Q: What does HSE06 give for half-Heusler ZrRuTe?
A: The average volume per atom is 20.4 Å³ per atom.

Task: estimate the HSE06 result for Al1 Li1 O6 Si2 [C222].
Answer: calculated minimum direct energy gap 7.195 eV

Task: estimate the r²SCAN result for Mo2 Nb5 V1 [C2] (-4.5% uniaxial strain along [100], other dimensions held) (remark: without LO-TO splitting).
Answer: highest-frequency Γ mode without LO–TO splitting 270 cm⁻¹

Q: What does r2SCAN+SOC give for Zr3Nb2MoN6 [P3m1]?
A: The average volume per atom is 11.2 Å³ per atom.

Task: estimate the PBE0 result for Cd1 O3 Pb1 [R-3].
Answer: calculated VBM–CBM gap 1.79 eV

Task: estimate the r²SCAN result for In1 O12 Sc6 Y1 [R-3].
Answer: orientationally averaged effective hole mass (harmonic average) 2.320 m_e

Q: What does PBEsol give for Al4 As3 Bi1 [Amm2] (remark: without LO-TO splitting)?
A: The highest-frequency Γ mode without LO–TO splitting is 361 cm⁻¹.

Task: estimate the LDA result for Cs2SrCaCl6 [Fm-3m] (remark: doubtful).
Answer: orientationally averaged effective hole mass (harmonic average) 1.665 m_e

Task: estimate the PBEsol result for chalcopyrite CuBSe2 [I-42d] (+3% uniaxial strain along [110]) (remark: doubtful).
Answer: static dielectric constant 10.9

Q: What does r²SCAN give for PbSiS4 [I-4] (on the lattice of GeSiS4)?
A: The calculated VBM–CBM gap is 1.11 eV.

Task: estimate the PBEsol result for Ag2CdGeTe2Se2 [C2] (+0.75% biaxial strain in the (100) plane).
Answer: lowest zone-center optical phonon frequency (negative if imaginary) 27.54 cm⁻¹

Q: What does HISS give for Ga1 H5 K2 [P4/mmm]?
A: The average volume per atom is 15.3 Å³ per atom.

Q: What does LDA give for S5 Se1 Sn3 [R3]?
A: The calculated VBM–CBM gap is 1.10 eV.

Q: What does rev-vdW-DF2 give for Mo2 Rh1 Ta3 [P4/mmm]?
A: The average DOS within approximately ±0.2 eV of the Fermi level is 0.669 states/eV per atom.

Q: What does WC give for Hf1 Pd6 Zn1 [P4/mmm]?
A: The average DOS within approximately ±0.2 eV of the Fermi level is 0.816 states/eV per atom.

Task: estimate the LDA result for N1 Pt1 V3 [Pm-3m].
Answer: average volume per atom 11.5 Å³ per atom

Q: What does PBEsol give for Br1 Cl1 I1 Li3 [Cc] (-0.75% biaxial strain in the (100) plane)?
A: The lowest zone-center optical phonon frequency (negative if imaginary) is 33.41 cm⁻¹, the mean electronic dielectric constant ε_∞ is 2.981 and the zero-frequency electronic refractive index (directional average) is 1.727.

Task: estimate the rVV10 result for F1 Ga1 S1 [R3m] (at 8 GPa).
Answer: lowest zone-center optical phonon frequency (negative if imaginary) 125.9 cm⁻¹

In the lab, BiBr3 (P21/c) shows a density of 5720 kg/m³ (298 K).
Q: What does r2SCAN+rVV10 give for BiBr₃ (bismuth tribromide) [C2/m]?
A: The lattice parameter a is 7.132 Å, the lattice parameter b is 12.35 Å, the lattice constant c is 6.825 Å, the mass density is 5.282 g/cc, the mean nearest-neighbour (NN) spacing is 2.873 Å and the β (conventional cell) is 110.2 °.

Task: estimate the PBEsol result for rhombohedral LaAlO3 [R-3c] (+2.4% uniaxial strain along [1-100]) (remark: without LO-TO splitting).
Answer: highest-frequency Γ mode without LO–TO splitting 736 cm⁻¹

Task: estimate the LAK result for Cl2 F1 Na1 [P4/mmm].
Answer: CBM effective mass 0.56 m_e

Task: estimate the PBEsol result for Cu1 F1 Se1 Sr1 [P4/nmm] (remark: doubtful: two programs disagree under PBEsol; without LO-TO splitting).
Answer: highest-frequency Γ mode without LO–TO splitting 302 cm⁻¹

Task: estimate the HSE06 result for Cd1 Pb4 S1 Te4 [R-3m].
Answer: calculated minimum direct energy gap 1.009 eV

Q: What does LDA give for RbIrF₆ (rubidium hexafluoroiridate(V)) [R-3m]?
A: The average volume per atom is 14.5 Å³ per atom.